Crystal; Case; Functional; Remark; Result; measured
amorphous SiO2 with 4.1 OH per nm²; "band of the C-C stretch of CH bonded to two C (mixed with the bend of CH bonded to two C; skeletal bend at Si bonded to C and three O; the 3rd highest in wavenumber of 4 such; one mode per cell) at the reacting site after the step O-H* + SiPh(OMe)3 → O-SiPh(OMe)2* + MeOH, 1.5 nm² cell"; DFT (PBEsol); "not checked against measurements; one small patch, and a learned potential made the glass; the product may have lower forms; rough, from few k-points"; infrared intensity (per cell, summed over both in-plane directions) 2.4 km/mol; -
clean molybdenum (110) surface; "reaction GaMe3 → C3H8Ga* + H* (by C-H scission; GaMe3 = trimethylgallium) at a full inhibitor layer of (dimethylamino)trimethylsilane (bound by SiMe3(NMe2) → SiC5H14N* + ½ H2; 2.0 per nm²), 1.54 nm² cell, gas at 10 Pa"; transition-state theory on optB88-vdW//r2SCAN+rVV10; "not checked against measurements; from a constrained structure, not a true saddle; other bonds change too; the inhibitors move aside, over an unknown barrier; the top may be a constrained point on the way into the layer; with estimated vibrations"; log10 of the rate constant of the reaction from the adsorbed state in s⁻¹ (250 °C) 3.5; -
initially bare GaAs(110), after adsorbing 4.4 HF per nm²; removal of one surface atom as GaF(g), 1.35 nm² cell; RPBE//r2SCAN+rVV10; "not checked against measurements; an upper bound"; removal energy (at the easiest site found, with any ligands taken from the surface) 2.47 eV; -
Si(100)-(2×1) with one OH and one H per dimer, all OH on the same side of the dimer row; "reaction O-H* + O-Si(SiCl3)Cl2* → (O)2Si(SiCl3)Cl* + HCl (later ligand exchange; following O-H* + Si2Cl6 → O-Si(SiCl3)Cl2* + HCl; the grafted Si is bonded to one O of the surface; SiCl3 = trichlorosilyl), 1.18 nm² cell"; transition-state theory on rev-vdW-DF2//r2SCAN+rVV10; "r2SCAN+rVV10 missed its lab check on barriers; may be largely strain"; "log10 of the rate constant of crossing the barrier in s⁻¹ (100 °C) -2.8; log10 of the rate constant of crossing the barrier in s⁻¹ (200 °C) 0.2; log10 of the rate constant of crossing the barrier in s⁻¹ (300 °C) 2.1; log10 of the rate constant of crossing the barrier in s⁻¹ (400 °C) 3.5"; -
a-In-Ga-Zn-O (In:Ga:Zn = 4:1:1) containing an H_i defect; 174-atom sample no. 6; r2SCAN + transition-state theory; "a learned potential made the glass; the activation energy is too high, to judge by measurements"; "activation energy of the defect's diffusivity (charge +1, 100 to 400 °C) 1.37 eV; log10 of the diffusivity's Arrhenius prefactor in cm²/s (charge +1, 100 to 400 °C) -0.6"; -
the gas-phase dissociative ionization e⁻ + Te(SH)2 → Te(SH)⁺ + SH + 2 e⁻; -; CCSD(T)//ωB97X-D3(BJ); "not checked against measurements; a ground state's spin is unsure"; thermochemical threshold energy at 0 K 10.65 eV; -
HCl(ads) + O(ads) → OH(ads) + Cl(ads) on Si-terminated TaSi2(10-12); -; r2SCAN+rVV10//rev-vdW-DF2; "the same calculation in rev-vdW-DF2 missed its lab check; the surface itself rearranges"; activation barrier from the separately adsorbed reactants 0.26 eV; -
Rh(CH2CHCH2)(CO)2 adsorbed on Si-terminated MnP-type RhSi(011) (axes b < a < c); -; optB88-vdW//rev-vdW-DF2; the same calculation in rev-vdW-DF2 missed its lab check; "adsorption energy (negative if bound) -2.73 eV; formation energy (against Rh(s), CH4(g), H2O(g) and H2(g)) 4.71 eV"; -
fcc Cu(111) / 6 atomic planes of Ta-terminated anti-CdI2-type Ta2N(0001) / fcc Cu(111) junction; listed from the bottom up, matched at 13:9:13 surface cells, strained by up to 0.8%, each crystal's close-packed rows turned from the last one's by 14° then 14°, the two leads aligned; DFT (r2SCAN); an idealized interface; "interlayer spacing (between the Ta2N and the upper Cu) 2.22 Å; shortest N-Cu distance (between the Ta2N and the upper Cu) 3.49 Å; shortest Ta-Cu distance (between the Ta2N and the upper Cu) 2.48 Å"; -
RuCp2 adsorbed on bare Si0.5Ge0.5(100), with buckled dimers (p(2×2)); coverage 0.82 per nm², intact; ωB97M-V//r2SCAN+rVV10; "the same calculation in r2SCAN+rVV10 missed its lab check; partly dissociated, with a bond stretched by over 18%; one random arrangement of the alloy"; adsorption energy (negative if bound) -1.74 eV; -
C-type scandia; boron interstitial migration, path: the lowest for long-range travel, charge +3; DFT (r2SCAN); "a rival form or path lies close; not checked against measurements"; "migration barrier at a hydrostatic volume change of -1.5% 2.193 eV; migration barrier at a hydrostatic volume change of +1.5% 2.273 eV; migration barrier at -2% biaxial strain in the (001) plane in the most favourable orientation 1.999 eV; migration barrier at +2% biaxial strain in the (001) plane in the most favourable orientation 2.076 eV; migration barrier at -1% strain under uniaxial stress along [110] in the most favourable orientation 2.154 eV; migration barrier at +1% strain under uniaxial stress along [110] in the most favourable orientation 2.235 eV"; -
an isolated pair of neutral As and Re atoms; lowest electronic state found, head-on collision, by centre-of-mass energy; scalar-relativistic LDA; not checked against measurements; "distance of closest approach (at 300 eV) 0.899 Å; distance of closest approach (at 1000 eV) 0.669 Å; distance of closest approach (at 3000 eV) 0.4958 Å"; -
InGaZnO4 in a low-density amorphous state at 5.24 g/cm³; "O atom (bonded to 1 In, 1 Ga and 1 Zn; to 1 Ga and 2 Zn without the defect; 2.64 Å from the defect) at an O vacancy holding one H (charge +1; as H on metal; the missing O was bonded to 2 In and 2 Zn; nearest metals Zn at 1.7 Å, In at 2.3 Å, Zn at 2.4 Å, In at 2.8 Å and Zn at 4.3 Å)"; HSE06 on r2SCAN geometries; "such values missed their lab check; a learned potential made the glass; includes a lasting rearrangement of the glass"; quadrupole coupling C_Q of ¹⁷O 4.62 MHz; -
wurtzite copper(I) hydride; -; RPBE//rev-vdW-DF2; not checked against measurements; energy of formation 0.19 eV/atom; formation enthalpy 5.1 kcal/mol, or 0.111 eV/atom (298 K)
amorphous silicon oxycarbide with 9% C and no H (modelled as Si42C10O64); one CH4 molecule, at one cell's bottleneck, in a ring of 12 Si, 1 C and 11 O atoms, centred 2.7 Å from the nearest atom of the undisturbed glass, closest contact H to O 2.16 Å, at the transition state; r2SCAN+rVV10; the glass is a bond-switching model; "Bader charge of the molecule 0.03 e; longest bond length in the molecule 1.092 Å; largest displacement of an atom of the glass 0.19 Å; strain energy of the glass 0.05 eV"; -
Al/Sc-terminated Al3Sc(111) with one Al atom 2.5 Å below the surface replaced by Ru; -; BEEF-vdW on rescaled rev-vdW-DF2 geometries; the same calculation in rev-vdW-DF2 missed its lab check on pure metals; "substitution energy (Ru taken from solid Ru, Al returned to solid Al) -0.14 eV; segregation energy (from the like site 4.9 Å deep, negative if this site is favored) 0.04 eV"; -